crystal & symmetry & system & method & result \\
\hline
GeBi2Te4 & No. 160 & +3% isotropic strain within the (0001) plane & r2SCAN+rVV10 & elastic strain energy 12.23 meV atom⁻¹; mean in-plane stress σ_∥ (positive = tensile) 1.942 GPa \\
Cd3In2SiO8 & Cm & -1% biaxial strain in the (100) plane & PBE & elastic strain energy 1.470 meV atom⁻¹; mean in-plane stress σ_∥ (positive = tensile) -1.543 GPa \\
LiCuBr2 & P-4m2 & +0.75% biaxial strain in the (001) plane & PET-MAD-S 1.6+D3(BJ) (machine-learned potential) & elastic strain energy 0.134 meV atom⁻¹; mean in-plane stress σ_∥ (positive = tensile) 0.137 GPa \\
YBi2O4Cl & P4/mmm & +1.5% biaxial strain in the (110) plane & PET-OMat-S+D3(BJ) (machine-learned potential) & elastic strain energy 3.618 meV atom⁻¹; mean in-plane stress σ_∥ (positive = tensile) 2.290 GPa \\
rhodium(III) oxide & No. 167 & +1% isotropic strain within the (0001) plane & PET-OMat-S (machine-learned potential) & elastic strain energy 1.998 meV atom⁻¹; mean in-plane stress σ_∥ (positive = tensile) 2.937 GPa \\
Sr2RuSnO6 & I4/m & -1.6% uniaxial strain along [001] & SevenNet-0 (machine-learned potential) & elastic strain energy 1.907 meV atom⁻¹; tension-positive uniaxial stress -2.927 GPa \\
Nb2AsP & No. 7 & -0.75% uniaxial deformation along [001] & PBEsol & elastic strain energy 0.617 meV atom⁻¹; tension-positive uniaxial stress -1.540 GPa \\
Mn3CoNi4 & No. 65 & +1.6% isotropic strain within the (001) plane & PET-OMat-S (machine-learned potential) & elastic strain energy 5.306 meV atom⁻¹; mean in-plane stress σ_∥ (positive = tensile) 4.456 GPa \\
HfTa3C2N2 & No. 156 & -2.4% uniaxial deformation along [0001], cell otherwise fixed & SevenNet-l3i5 (machine-learned potential) & elastic strain energy 10.88 meV atom⁻¹; tension-positive uniaxial stress -12.63 GPa \\
FeCoPdNi & No. 47 & +1.5% isotropic strain within the (100) plane & EAM (force field) & elastic strain energy 1.982 meV atom⁻¹; mean in-plane stress σ_∥ (positive = tensile) 1.609 GPa \\
rhombohedral antimony & - & +1% uniaxial deformation along [11-20] & MS2 & elastic strain energy 0.529 meV atom⁻¹; tension-positive uniaxial stress 0.569 GPa \\
Ga6AsN5 & No. 157 & +2.4% isotropic strain within the (0001) plane & MACE-MPA-0+D3(BJ) (machine-learned potential) & elastic strain energy 10.84 meV atom⁻¹; mean in-plane stress σ_∥ (positive = tensile) 5.324 GPa \\